Compound & Symmetry & System & Method & Cell volume per atom [Å³/atom] \\
\hline
Ba2Mg2TeSe3 & Pm & - & DFT (LDA) & 27.7 \\
ordered Si0.5Sn0.5 & P-6m2, No. 187 & +0.8% (0001) biaxial strain & MACE-MPA-0 (machine-learned potential) & 28.0 \\
KLi2Bi & Pmmn, No. 59 & - & hybrid DFT (HSE06) & 29.1 \\
Al2BAs3 & Imm2 & +0.5% biaxial strain in the (100) plane & HSE03 & 19.7 \\
Zn4S2SeTe & R3m, No. 160 & - & DFT (r2SCAN) & 22.5 \\
Ca2In3GaTe8 & Pm, No. 6 & - & optPBE-vdW & 34.7 \\
SrMg4Sc & F-43m, No. 216 & uniaxially strained by +0.8% along [110] & PET-OMat-S (machine-learned potential) & 27.1 \\
Pd2Au8InSn & P-1, No. 2 & - & hybrid DFT (HSE06) & 17.7 \\
YSH & P63/mmc, No. 194 & -2% (11-20) biaxial strain & SCAN0 & 14.5 \\
Ca2NbN3 & C2/c & - & r²SCAN+D3(BJ)-ATM & 15.2 \\
Y2ZrScP2 & Immm, No. 71 & +1.6% (001) biaxial strain & DFT-PBEsol & 20.5 \\
Ti2AuB2 & Cmmm, No. 65 & - & SOGGA & 11.4 \\
SrCa2P2 & P-3m1 & - & DFT-PBEsol & 27.7 \\
Hg2SeTe & R3m & - & hybrid DFT (HSE06) & 32.4 \\
CsCl2 & I4/mmm & -1.5% uniaxial strain along [100] & MACE-MPA-0 (machine-learned potential) & 42.1 \\
Hg3ZnSeTe3 & R3m, No. 160 & - & r²SCAN+D3(BJ)-ATM & 31.8 \\